DFT results

compound  space group  theory  remark  result
FeTiScSi2  #12  r²SCAN  -  3d-projected local density of states at the Fermi level per eV per scandium atom 0.56; 3d-projected local density of states at the Fermi level per eV per titanium atom 1.21; 3d-projected local density of states at the Fermi level per eV per iron atom 1.03; 3p-projected local density of states at the Fermi level per eV per silicon atom 0.13
NH4CuWSe4  P1  r²SCAN+rVV10  -  energy above the convex hull 0.0 meV per atom; cohesive energy per atom 3.79 eV per atom; ρ 5.07 g/cm^3; formation energy with SOC -0.379 eV per atom
Sn2Ni7Ca3  #166  r²SCAN  -  R at λ = 450 nm 44 %; R at λ = 550 nm 54 %; R at λ = 633 nm 59 %; R at λ = 650 nm 60 %
Fe2Co5Si  Pbam  r²SCAN  metallic, and in good metals electrons carry most of the heat  Pugh ratio (K/G) 2.28; longitudinal wave speed cL 6.21 km/s; shear-wave speed cs 3.27 km/s; mean sound speed 3.66 km/s; θD 490 K; minimum phonon thermal conductivity 1.4 W/mK
Ta2Ti3B6  #65  r²SCAN  -  interband ε2 averaged over 800–2500 nm 24
CaGeP  #129  r²SCAN  -  perceptual lightness L* 70; CIE 1976 a* coordinate -7; b* value 2; C*ab 7
SnPtS3  #62  r²SCAN+rVV10  -  5d-projected local density of states at the Fermi level per eV per platinum atom 0.075; 5s-projected local density of states at the Fermi level per eV per tin atom 0.030; 5p-projected local density of states at the Fermi level per eV per tin atom 0.029; 3p-projected local density of states at the Fermi level per eV per sulfur atom 0.054
Sr2La2CoW2O12  R-3m  r²SCAN+U  -  energy above the convex hull 37 meV per atom; ρ 7.37 g/cm^3
Y4BTe3  Cmmm  r²SCAN+rVV10  -  interband imaginary permittivity ε″ at 0.5 eV 5.3; interband imaginary permittivity ε″ at 0.75 eV 3.4; interband imaginary permittivity ε″ at 1 eV 7.7; interband imaginary permittivity ε″ at 1.25 eV 11; interband imaginary permittivity ε″ at 1.5 eV 9.4; interband imaginary permittivity ε″ at 2 eV 5.8
IrRuSc4  #123  r²SCAN  -  closest Sc–Ru contact distance 2.73 Å; closest Sc–Ir contact distance 2.77 Å
Pt4Pd4Mo  #139  r²SCAN  -  B0 244 GPa
Ga2Zn15Sr2  #166  r²SCAN  -  real part of the relative permittivity at 633 nm -15; optical dielectric constant (imaginary part, 633 nm) 40